CH3C(CH3)C(CH3)CH3* dissociation to CH3C(CH2)C(CH3)CH3* + H* on the RuAl(110) surface exposing both Al and Ru; r²SCAN+rVV10//rev-vdW-DF2 (remark: the same calculation in rev-vdW-DF2 missed its lab check; the slab's lower magnetic state isn't used); activation barrier from the adsorbed reactant: 0.35 eV; energy of the transition state relative to the gas-phase reactant: -1.01 eV
reaction [Zr(OH)4(H2O)2] + C9H7NO ⇌ [Zr(C9H6NO)(OH)3(H2O)] + 2 H2O in aqueous solution, ligand, in any protonation state: 8-hydroxyquinolinate; ωB97M-V/SMD//B3LYP-D4 with no outer waters (remark: not checked against measurements, and ωB97M-V/SMD's mean absolute error on binding constants is 9.3 log units); log10 of the equilibrium constant at 25 °C: 7.2; standard Gibbs energy of reaction at 25 °C: -41.2 kJ/mol
hydroxylated anatase TiO2(001) at a terminal OH coverage of 4.7 nm⁻², Ti atom (in C12H21O2Ti; bonded to 2 O and 5 C, and to O of the surface) of the adsorbed product of the step O-H* + Ti(C5Me5)(OMe)3 → O-Ti(C5Me5)(OMe)2* + MeOH, adsorption density 0.78 nm⁻²; r²SCAN ΔSCF on r²SCAN+rVV10 geometries (remark: its lab check passed, but had no case like this; the real surface's full reconstruction is left out; its calibration, in a metal, may not carry over; the product may have lower forms; less sure for a transition metal in a compound); core-level Ti 2p3/2 binding energy (from the vacuum level of the adsorbate-free surface, calibrated to one measured line): 461.95 eV
GaAs, complex of an As monovacancy and Mg incorporated on the Ga sublattice (V_As–Mg_Ga), charge -2, atom: As with 3 Ga at 2.42 to 2.43 Å and 1 Mg at 2.61 Å, 2.6 Å from the defect; DFT-r2SCAN; Bader charge of As (ground state): -0.91 e; change in the Bader charge of As (from the perfect crystal): -0.24 e
hexagonal La2O3 (P-3m1), Y on La's site next to Y on La's site, charge +1, spin 1/2, about Cs symmetry, nucleus: La with 7 O at 2.31 to 3.07 Å, 3.07 Å from the atom with the most spin, mean of 2 alike; DFT-HSE06; net spin on the atom (in its Voronoi cell): 0.001 electrons; net p spin on the atom (in its PAW sphere): 0.001 electrons; net d spin on the atom (in its PAW sphere): -0.001 electrons
a-InGaZnO4 (cooling rate 3 K/ps), Zn atom (bonded to 4 O; to 5 O without the defect; 2.51 Å from the defect) at interstitial H (charge -1; as a hydroxyl; nearest metals Zn at 2.5 Å, In at 2.5 Å, Zn at 2.5 Å, In at 2.6 Å and Zn at 2.6 Å); DFT-r2SCAN (remark: not checked against measurements; a learned potential made the glass; it may ionize in a larger cell; metals trap two of the electrons, and in HSE06 such forms are almost never as stable as charge +1; includes a lasting rearrangement of the glass; without the cell's charged background, about 0.2 eV higher per unit of positive charge; with the core hole its sign may differ); initial-state Zn 1s binding-energy shift (relative to its element's mean in the defect-free film): 0.27 eV; initial-state Zn 1s binding-energy shift (relative to the same atom without the defect): 0.10 eV
beta-Si3N4 (P6_3/m), complex of a H interstitial and a Si-on-N antisite (H_i–Si_N), N site with 3 Si ligands, mean bond length 1.74 Å, net spin moment 1 μB when the charge is -1 and 0 μB when it is -2, metastable geometry at charge -2; DFT-HSE06 (remark: one charge is never the lowest (negative U); the pair isn't bound at some charges; such values missed their lab check); emission width at 0 K (hole capture at charge -2): 0.54 eV
α-quartz SiO2, complex of Zr incorporated on the Si sublattice and Zr incorporated on the Si sublattice (Zr_Si–Zr_Si), total spin moment of 1 μB in the +1 charge state and 0 μB in the 0 charge state; DD-r²SCAN (remark: it has rearranged away from the named sites; the pair isn't bound at some charges; such values missed their lab check); relaxation energy (charge +1, from the geometry of charge 0): 2.26 eV; relaxation energy (charge 0, from the geometry of charge +1): 2.40 eV
ligand redistribution HfI4(g) + SiH2Cl2(g) → HfHI3(g) + SiHCl2I(g); ωB97X-D3(BJ); Hf-I distance (reacting bond in the first reactant): 2.64 Å; Hf-I Mayer bond order (reacting bond in the first reactant): 1.26; Hirshfeld charge on the Hf in the first reactant: 0.39 e; Si-H distance (reacting bond in the second reactant): 1.47 Å; Si-H Mayer bond order (reacting bond in the second reactant): 0.94; Hirshfeld charge on the Si in the second reactant: 0.35 e
In-Zn-O in the amorphous phase (In:Zn at. ratio 1:5), O atom (neighbours Zn at 1.90 Å (which has 4 O), Zn at 1.92 Å (4 O), Zn at 2.00 Å (3 O), Zn at 2.00 Å (4 O); 2.61 Å from the defect) at an O vacancy (charge 0; the missing O was bonded to 4 Zn; nearest metals Zn at 1.6 Å, Zn at 1.7 Å, Zn at 1.8 Å, Zn at 2.5 Å and In at 3.0 Å); DFT-r2SCAN (remark: not checked against measurements; a learned potential made the glass; it may ionize in a larger cell; with the core hole its sign may differ); initial-state O 1s binding-energy shift (relative to its element's mean in the defect-free film): 0.15 eV; initial-state O 1s binding-energy shift (relative to the same atom without the defect): 0.33 eV
fluorinated monoclinic HfO2(001), with 7.6 bridging F per nm², recoil ejection of Hf from the surface, kick 50° from the outward normal at a random open azimuth to the Hf atom, which has 4 Hf-O and 2 Hf-F bonds to the surface and lies 1.13 Å below the highest atom, 1.06 nm² cell at 0 K; RPBE on r²SCAN geometries (remark: not checked against measurements); frozen-atom removal energy (to take neutral Hf far away with every atom frozen): 22.88 eV
ZrHfO4 (Pc), oxygen divacancy (V_O–V_O), on the O site with 2 Hf + 1 Zr neighbours at a mean 2.11 Å and the O site with 2 Hf + 2 Zr neighbours at a mean 2.19 Å, net spin 1 μB at charge +3 and 0 μB at charge +2, metastable configuration at charge +3; DFT-HSE06 (remark: one charge is never the lowest (negative U); the pair isn't bound at some charges; the host also self-traps holes; such barriers missed their lab check, and real ones can be far lower); classical capture barrier from the configuration-coordinate curves (hole capture at charge +2): 1.77 eV; Marcus capture barrier (hole capture at charge +2): 1.66 eV
AlN, Si incorporated on the N sublattice (Si_N), charge state +1, 2 unpaired electrons, free-carrier scattering neglected, defect concentration 1 × 10²⁰ cm⁻³, T = 300 K, RTA; r²SCAN + T-matrix and Boltzmann transport (remark: this method missed its lab check on dopants that give free carriers; the defect's scattering is probably a little low; leaves out scattering by the defect's spin or reorientation); phonon frequency (below which 50% of the heat is carried): 5.8 THz; phonon mean free path (below which 50% of the heat is carried): 70 nm
heavily tantalum-doped β-Ga2O3 (C2/m) with dopants occupying 4.17% of the gallium sites (1.6×10²¹ atoms/cm³), ordered neutral dopants, site CN = 6 (O neighbors), undoped-host lattice (r2SCAN), site sym. m, w/o SOC; HSE06 on r²SCAN geometries (remark: this method missed its lab check); calculated change in the band gap (undoped host with as many electrons in jellium): -0.168 eV; rise of the absorption edge (undoped host with as many electrons in jellium): 1.290 eV; optical effective mass (undoped host with as many electrons in jellium): 0.450 m_e; unscreened plasma energy (undoped host with as many electrons in jellium): 2.20 eV
TiB2 (P6/mmm), Rh migration by the interstitial mechanism; RPBE on r²SCAN geometries (remark: not checked against measurements; may not be converged with the cell's size); solution energy at the highest saddle (against bulk Rh): 10.04 eV
atomic H on Si-terminated NiSi2(111) with 7.8 H per nm² preadsorbed, slab cell with a surface area of 1.15 nm²; rev-vdW-DF2; net Bader charge on the adsorbate: -0.27 e; work function change on adsorption: -0.06 eV; highest harmonic wavenumber of the adsorbate: 1775 cm-1
bare Ag(111) substrate, ordered monolayer of the carboxylic acid C3H6O2 (R-COOH → RCOO* + ½ H2, R = ethyl), 3.97 × 10¹⁴ molecules/cm², 2 per cell; rev-vdW-DF2 (remark: this kind of calculation missed its lab check; such changes were mostly too negative); change in work function on coating: -0.48 eV
amorphous-phase In2O3, O atom (bonded to 4 In at 2.12 to 2.25 Å), non-defective cell, melt-quench realization 7; HSE06 on r²SCAN geometries (remark: such values missed their lab check; a learned potential made the glass); quadrupole coupling C_Q of ¹⁷O: 1.40 MHz
an In dangling bond (backed by two As and two O) near the interface of Al2O3 on In-terminated InAs(001), 1.0 Å into the InAs from interface 1, the upper cation-terminated (001) face of InAs against Al2O3, total charge +1, reaction: In-H + H on an anion → bare In + H2; DFT-r2SCAN (remark: one path at one site in one model; may include a change elsewhere in the stack; the reactants have a lower arrangement; only H's modes are counted, with one too many at the saddle; not checked against measurements); zero-point correction to the forward barrier (with hydrogen): -0.036 eV; zero-point correction to the forward barrier (with deuterium): -0.025 eV; zero-point correction to the reverse barrier (with hydrogen): 0.088 eV; zero-point correction to the reverse barrier (with deuterium): 0.062 eV; zero-point correction to the reaction energy (with hydrogen): -0.124 eV; zero-point correction to the reaction energy (with deuterium): -0.087 eV
monoclinic HfO2(001) on amorphous SiO2, Hf atom (bonded to 5 O at 1.96 to 2.17 Å; 1.9 Å from the defect's centre; 1.7 Å into the monoclinic HfO2 from the interface) at an O vacancy (charge +1; spin moment 1 μB; 0.8 Å into the monoclinic HfO2 from the interface) in a stack; HSE06 ΔSCF (remark: atoms' shifts narrowly missed their lab check; one small model of the interface; the mean of any spin-split line; the frozen core made Hf's shifts 21% too large in test molecules); core-level Hf 4f binding-energy shift (relative to the same atom without the defect): 0.55 eV
CuInP2Se6 (monolayer, CuInP2S6-type), coherent single-domain switching under +4% biaxial strain, lattice vectors fixed; DFT (LDA) (remark: not checked against measurements); switching barrier: 119.43 meV per 10-atom cell
beta-Ga2O3, Ca incorporated on the Ga sublattice (Ca_Ga), Ga site type: 6 × O at mean 2.00 Å, spin polarization 1 μB at q = 0 and 0 μB at q = -1; DFT-r2SCAN (remark: such energies were too low in their lab check); vertical emission energy if radiative (electron capture at charge 0): 2.45 eV
Ta4N5 (I4/m), Li interstitial migration; PBEsol on r²SCAN geometries (remark: not checked against measurements; the whole cell distorts, so it may depend on the cell's size; a lower path may be missing); migration barrier (along [001]): 5.77 eV; upper bound on the migration barrier (in all three dimensions): 5.88 eV; solution energy at the highest saddle (against bulk Li): 4.51 eV
Ti3SiC2 (P6_3/mmc), neutral C monovacancy (V_C), referenced to elemental C; DFT-r2SCAN (remark: not checked against measurements); formation energy: 2.69 eV